First-principles data

With GGA-PBE, we obtain for Ta (space group Im-3m) (at 12 GPa) a density of states within about 0.2 eV of the Fermi level of 1.255 states/eV per atom and a mean Fermi velocity of 6.371 10⁵ m/s.

With r²SCAN, we obtain for a sheet of CuAlPBr (-1% biaxial strain in its plane) (remark: doubtful) a density of states within about 0.2 eV of the Fermi level of 0.457 states/eV per atom.

With PW91, we obtain for Co2InSb (space group P21) (at 4 GPa) (remark: doubtful) a density of states within about 0.2 eV of the Fermi level of 0.483 states/eV per atom.

Calculations on face-centered cubic Ni with revPBE yield a density of states within about 0.2 eV of the Fermi level of 1.730 states/eV per atom, a mean Fermi velocity of 2.769 10⁵ m/s, a spin polarisation near the Fermi level of -79.54 % and a largest spin moment on one atom of 0.631 μB. In the lab, Ni (Fm-3m) shows an ordered moment of 0.6 μB (fcc, for Ni, 0 K, neutron diffraction).

With GGA-PBE, we obtain for W6PtAl (space group Pm-3) (+0.5% biaxial strain in the (001) plane) a density of states within about 0.2 eV of the Fermi level of 0.436 states/eV per atom, an energy relative to the unstrained cell of 1.472 meV/atom and a mean in-plane stress, positive in tension of 3.063 GPa.

Calculations on La2CuGa (space group P4/mmm) with GGA-PBEsol yield a density of states within about 0.2 eV of the Fermi level of 0.951 states/eV per atom and a mean Fermi velocity of 3.103 10⁵ m/s.

Calculations on MoVSe₄ (space group Cmmm, No. 65) with GGA-PBE yield a density of states within about 0.2 eV of the Fermi level of 0.878 states/eV per atom, a spin polarisation near the Fermi level of 11.52 % and a largest spin moment on one atom of 0.481 μB.

With GGA-PBE, we obtain for A15 V₃Si ((111) in-plane biaxial strain of -3%, no out-of-plane cell relaxation) a density of states within about 0.2 eV of the Fermi level of 1.405 states/eV per atom, an energy relative to the unstrained cell of 33.72 meV/atom and a mean in-plane stress, positive in tension of -14.95 GPa.

Calculations on SnOS (space group P4/nmm, No. 129) with LDA+U yield a density of states within about 0.2 eV of the Fermi level of 0.434 states/eV per atom.

With revTPSS, we obtain for LiCaHgAl (space group F4̄3m, No. 216) a density of states within about 0.2 eV of the Fermi level of 0.190 states/eV per atom and a mean Fermi velocity of 5.199 10⁵ m/s.

With vdW-DF-cx, we obtain for PtPdGeSi (space group Pm) (+3% biaxial strain in the (010) plane, other dimensions held) a density of states within about 0.2 eV of the Fermi level of 0.271 states/eV per atom.

Calculations on Ti2NbTa2C5 (space group R3m) (at 4.5 GPa) with GGA-PBEsol yield a density of states within about 0.2 eV of the Fermi level of 0.299 states/eV per atom.

Calculations on Fe₂Co (space group R32, No. 155) (-2.25% biaxial strain parallel to (0001)) with GGA-PBE yield a density of states within about 0.2 eV of the Fermi level of 1.352 states/eV per atom.

With GGA-PBE, we obtain for Co4HfZrSi4 (space group C2/m) (-2% uniaxial strain along [100]) a density of states within about 0.2 eV of the Fermi level of 0.541 states/eV per atom.

Calculations on NbGeO₄ (space group Cmmm, No. 65) with GGA-PBE yield a density of states within about 0.2 eV of the Fermi level of 0.249 states/eV per atom, a shear modulus (Hill average) of 117.8 GPa, a Young's modulus (Hill average) of 297.4 GPa, a Poisson's ratio (Hill average) of 0.262, a longitudinal speed of sound in a polycrystal of 7.910 km/s and a transverse speed of sound in a polycrystal of 4.494 km/s.

With WC, we obtain for GeZnTe2 (space group R-3m) a density of states within about 0.2 eV of the Fermi level of 0.311 states/eV per atom and a mean Fermi velocity of 6.998 10⁵ m/s.